Crystal	Symmetry	System	Method	Remark	Total net spin on carbon atoms [electrons]	Total net spin on oxygen atoms [electrons]	Total net spin on silicon atoms [electrons]
4H-silicon carbide	P6<sub>3</sub>mc, No. 186	O interstitial, 4H polytype, charge state -1, S = 1/2, approximately Cs symmetry	DD-PBE0 on HSE06 geometries	this charge is never the stable one; probably depends on the cell's size	0.31	0.01	0.68